Fe2MnTi3 (P4/mmm, No. 123) by DFT-PBEsol => N(E) within ~0.2 eV of EF 0.591 states/eV per atom, spin polarization ratio near the Fermi energy -30.96 %, Hill-averaged shear modulus GH 89.01 GPa, Hill-averaged Young's modulus 232.9 GPa, stiffness matrix element C11 377.8 GPa, stiffness matrix element C12 117.9 GPa